Crystal; Symmetry; Case; Functional; Lattice parameter a [Å]; c [Å]; Average distance from the dopant site to its 14 nearest neighbors [Å]; ΔV_atom/V_atom [%]
ScZrRuCo; P4mm, #99; scandium-site lanthanum, substitution level 1/8; r²SCAN; 3.227; 6.483; 3.067; 2.303